Within r2SCAN meta-GGA, CrSi2 in P6222 (C40 structure, in tension along [10-10], other stresses relaxed) is found to have a transverse strain (along [-12-10], at 15% tensile strain) of -1.9 %, a transverse strain (along [-12-10], at 16.2% tensile strain) of -2.1 % and a transverse strain (along [-12-10], at 17.5% tensile strain) of -2.2 %.
An ordered alloy with Bi on 1 of 8 P sites in indium monophosphide in F-43m (neutral In8P7Bi cell of symmetry F-43m, in tension along [111], other stresses relaxed) was studied in r2SCAN meta-GGA, where its transverse strain (along [1-10], at 15% tensile strain) equals -2.1 %, its transverse strain (along [1-10], at 16.2% tensile strain) equals -2.1 % and its transverse strain (along [1-10], at 17.5% tensile strain) equals -2.0 %.
Within r2SCAN meta-GGA, cadmium(II) selenide in P63mc (wurtzite structure, in tension along [2-1-10], other stresses relaxed) is found to have a transverse strain (perpendicular to the load and to [0001], at 15% tensile strain) of -9.0 %, a transverse strain (perpendicular to the load and to [0001], at 17.5% tensile strain) of -10.9 %, a transverse strain (perpendicular to the load and to [0001], at 20% tensile strain) of -13.0 %, a transverse strain (perpendicular to the load and to [0001], at 21.4% tensile strain) of -14.5 %, a transverse strain (perpendicular to the load and to [0001], at 22% tensile strain) of -15.1 % and a transverse strain (perpendicular to the load and to [0001], at 22.5% tensile strain) of -15.7 %.
Within r2SCAN meta-GGA, RhSi in P213 (B20 structure, in tension along [111], other stresses relaxed) is found to have a transverse strain (perpendicular to the load and to [2-1-1], at 1% tensile strain) of -0.3 %, a transverse strain (perpendicular to the load and to [2-1-1], at 2.5% tensile strain) of -0.8 %, a transverse strain (perpendicular to the load and to [2-1-1], at 5% tensile strain) of -1.5 %, a transverse strain (perpendicular to the load and to [2-1-1], at 7.5% tensile strain) of -2.2 %, a transverse strain (perpendicular to the load and to [2-1-1], at 10% tensile strain) of -2.9 % and a transverse strain (perpendicular to the load and to [2-1-1], at 12.5% tensile strain) of -3.4 %.
An ordered alloy with Co on 1 of 16 Ru sites in Ru in P63/mmc (neutral Ru15Co cell of symmetry P-6m2, in tension along [0001], other stresses relaxed) was studied in r2SCAN meta-GGA, where its transverse strain (along [2-1-10], at 10% tensile strain) equals -1.7 % and its transverse strain (along [2-1-10], at 12.5% tensile strain) equals -2.1 %.
germanium(II) telluride in R3m (polar rhombohedral structure, in compression along [10-10], other stresses relaxed) was studied in r2SCAN meta-GGA (remark: past the first instability in r2SCAN), where its transverse strain (perpendicular to the load and to [-12-10], at 20% compressive strain) equals 20.1 %, its transverse strain (perpendicular to the load and to [-12-10], at 21% compressive strain) equals 19.4 %, its transverse strain (perpendicular to the load and to [-12-10], at 21.7% compressive strain) equals 19.2 %, its transverse strain (perpendicular to the load and to [-12-10], at 22% compressive strain) equals 18.5 %, its transverse strain (perpendicular to the load and to [-12-10], at 22.5% compressive strain) equals 17.7 % and its transverse strain (perpendicular to the load and to [-12-10], at 23% compressive strain) equals 16.9 %.
Within r2SCAN meta-GGA, pentatungsten trisilicide in I4/mcm (W5Si3-type structure, in tension along [001], other stresses relaxed) (remark: past the first instability in r2SCAN) is found to have a transverse strain (perpendicular to the load and to [100], at 37.5% tensile strain) of -6.1 %, a transverse strain (perpendicular to the load and to [100], at 40% tensile strain) of -6.3 %, a transverse strain (perpendicular to the load and to [100], at 42.5% tensile strain) of -6.6 % and a transverse strain (perpendicular to the load and to [100], at 45% tensile strain) of -6.9 %.
Within r2SCAN meta-GGA, gallia in R-3c (corundum-type structure, in tension along [10-10], other stresses relaxed) is found to have a transverse strain (perpendicular to the load and to [-12-10], at 12.5% tensile strain) of -0.1 %.
Within r2SCAN meta-GGA, gallium(III) antimonide in F-43m (under a constant hydrostatic pressure of 4 GPa, in tension along [100], other stresses relaxed, stress and strain counted from the hydrostatic state) is found to have a transverse strain (along [010], at 1% tensile strain) of -0.3 %, a transverse strain (along [010], at 2.5% tensile strain) of -0.8 %, a transverse strain (along [010], at 5% tensile strain) of -1.6 %, a transverse strain (along [010], at 7.5% tensile strain) of -2.3 %, a transverse strain (along [010], at 10% tensile strain) of -2.9 % and a transverse strain (along [010], at 12.5% tensile strain) of -3.4 %.
An ordered alloy with Nb on 1 of 16 W sites in W in Im-3m (neutral W15Nb cell of symmetry Pm-3m, in tension along [100], other stresses relaxed) was studied in r2SCAN meta-GGA, where its transverse strain (along [010], at 1% tensile strain) equals -0.3 %, its transverse strain (along [010], at 2.5% tensile strain) equals -0.6 %, its transverse strain (along [010], at 5% tensile strain) equals -1.3 %, its transverse strain (along [010], at 7.5% tensile strain) equals -2.0 %, its transverse strain (along [010], at 10% tensile strain) equals -2.7 % and its transverse strain (along [010], at 12.5% tensile strain) equals -3.5 %.
PdSi in Pnma (MnP-type structure, axes b < a < c, in tension along [010], other stresses relaxed) was studied in r2SCAN meta-GGA (remark: past the first instability in r2SCAN), where its transverse strain (along [100], at 15% tensile strain) equals -3.1 %, its transverse strain (along [100], at 17.5% tensile strain) equals -3.3 %, its transverse strain (along [100], at 20% tensile strain) equals -3.5 %, its transverse strain (along [100], at 21.2% tensile strain) equals -3.6 % and its transverse strain (along [100], at 22.5% tensile strain) equals -3.7 %.
Within r2SCAN meta-GGA, elemental silicon in P63/mmc (hexagonal-diamond structure, in tension along [2-1-10], other stresses relaxed) is found to have a transverse strain (perpendicular to the load and to [0001], at 1% tensile strain) of -0.2 %, a transverse strain (perpendicular to the load and to [0001], at 2.5% tensile strain) of -0.6 %, a transverse strain (perpendicular to the load and to [0001], at 5% tensile strain) of -1.2 %, a transverse strain (perpendicular to the load and to [0001], at 7.5% tensile strain) of -1.9 %, a transverse strain (perpendicular to the load and to [0001], at 10% tensile strain) of -2.7 % and a transverse strain (perpendicular to the load and to [0001], at 12.5% tensile strain) of -3.6 %.
HfO2 in Pca21 (polar orthorhombic structure, axes b < c < a, in tension along [010], other stresses relaxed) was studied in r2SCAN meta-GGA, where its transverse strain (perpendicular to the load and to [100], at 1% tensile strain) equals -0.2 %, its transverse strain (perpendicular to the load and to [100], at 2.5% tensile strain) equals -0.6 %, its transverse strain (perpendicular to the load and to [100], at 5% tensile strain) equals -1.2 %, its transverse strain (perpendicular to the load and to [100], at 7.5% tensile strain) equals -1.7 %, its transverse strain (perpendicular to the load and to [100], at 10% tensile strain) equals -2.3 % and its transverse strain (perpendicular to the load and to [100], at 12.5% tensile strain) equals -2.9 %.
An ordered alloy with Te on 1 of 16 Cu sites in copper in Fm-3m (neutral Cu15Te cell of symmetry Im-3m, in tension along [110], other stresses relaxed) was studied in r2SCAN meta-GGA, where its transverse strain (perpendicular to the load and to [001], at 10% tensile strain) equals 2.6 %.
Within r2SCAN meta-GGA, BeSe in F-43m (in tension along [110], other stresses relaxed) is found to have a transverse strain (along [001], at 1% tensile strain) of -0.4 %, a transverse strain (along [001], at 2.5% tensile strain) of -1.0 %, a transverse strain (along [001], at 5% tensile strain) of -2.0 %, a transverse strain (along [001], at 7.5% tensile strain) of -3.0 %, a transverse strain (along [001], at 10% tensile strain) of -4.1 % and a transverse strain (along [001], at 12.5% tensile strain) of -5.2 %.
An ordered alloy with Cl on 1 of 8 N sites in TiN in Fm-3m (neutral Ti8N7Cl cell of symmetry Fm-3m, in tension along [100], other stresses relaxed) was studied in r2SCAN meta-GGA, where its transverse strain (perpendicular to the load and to [010], at 15% tensile strain) equals -2.3 %, its transverse strain (perpendicular to the load and to [010], at 17.5% tensile strain) equals -2.6 %, its transverse strain (perpendicular to the load and to [010], at 20% tensile strain) equals -2.8 % and its transverse strain (perpendicular to the load and to [010], at 22.5% tensile strain) equals -3.1 %.